Calculations on gaseous Ti(C12H28N2Si2)2 (C12H28N2Si2 has SMILES C[Si](C)(C)[N-]C1CCCCC1[N-][Si](C)(C)C) (from the crystal with space group P31, 3 formula units per primitive cell, hypothetical packing copied from the Zr analogue) with r2SCAN on an unrelaxed geometry taken from a crystal yield a S = 1 state energy relative to S = 0 of 187 kJ mol⁻¹.